Simulation summary

ordered In0.5Al0.5As0.25Sb0.75(010) surface in P1, no. 1, 8.8 Å thick by HSE06 hybrid DFT -> average nearest-neighbor distance 2.604 Å, film thickness t from the outermost nuclear positions 7.511 Å, minimum distance between any two atoms 2.446 Å
Hf3TiN in Pm-3m, no. 221 by SevenNet-0 (machine-learned potential) -> atomic volume 18 Å³/atom
SrMg2PtGe in I4mm by HSE06 hybrid DFT -> mean density of states in a window of roughly ±0.2 eV centred on EF 0.327 states/eV per atom
ZrAu6Ag in C2/m, no. 12, point defect Zr_Ag (q = 0), 32 atoms per supercell, pure elements as reference by PET-MAD-S 1.6 (machine-learned potential) -> ΔEf -1.4 eV
PdZrSb2, (100)-oriented slab, approximately 8 Å thick, indexed in the unit cell of the ordered structure by r2SCAN meta-GGA -> work function φ 4.4 eV
Y5Pt2Ag in I4/mcm, neutral Pt vacancy, 32-atom cell, from the pure elements by optB88-vdW (remark: doubtful: it includes the strain energy of another functional's geometry) -> ΔEf 3.6 eV
Rb2MgCl2Br2 in I4/mmm, (100) surface, 12.5 Å film by HSE06 hybrid DFT -> average nearest-neighbor distance 2.807 Å, film thickness t from the outermost nuclear positions 10.30 Å, minimum distance between any two atoms 2.436 Å
B5N3As2 in Cm, no. 8, point defect Al_B (site 3 of 5), dopant: Al, 20% by r2SCAN meta-GGA -> length of lattice vector a 10.05 Å, cell length b 2.840 Å, cell parameter along the c axis 7.598 Å, average nearest-neighbor distance at the 2-coordinate dopant site 1.888 Å, ΔV_atom/V_atom 8.843 %